reaction Al(CH3CH(CH2)CH3)2* + Ni(tmeda)Cl2* → Al(CH3CH(CH2)CH3)2Cl* + Ni(tmeda)Cl* on Al-terminated NiAl(100), tmeda: tetramethylethylenediamine | RPBE//rev-vdW-DF2 (remark: this method puts whole depositions too far uphill) | energy of reaction with all species adsorbed separately -0.07 eV